Crystal  Symmetry  Case  Theory  Remark  Activation energy of diffusion at a fixed vacancy concentration [eV]
RhAl  Pm-3m  ruthenium diffusing by the vacancy mechanism, starting from Ru on Al's site and a vacancy of Al, whose lowest pair has Ru moved to Rh's site  RPBE on r2SCAN geometries  the same calculation in r2SCAN missed its lab check; an upper bound  1.86